Calculated properties

At the PBEsol level, LiZnPS4 (space group I-4) shows a wavenumber of the lowest-lying optical phonon at the Brillouin zone centre (negative if imaginary) of 79.18 1/cm, an orientationally averaged electronic relative permittivity ε$_r$,∞ of 5.035, a n$_∞$ (orientational average) of 2.244 and a double refraction (n$_e$ − n$_o$) of 0.017.
According to PBEsol, a freestanding sheet of ZrPtS$_4$ (-2% uniaxial strain in its plane, at right angles to a shortest lattice vector) has a wavenumber of the lowest-lying optical phonon at the Brillouin zone centre (negative if imaginary) of -126.7 1/cm.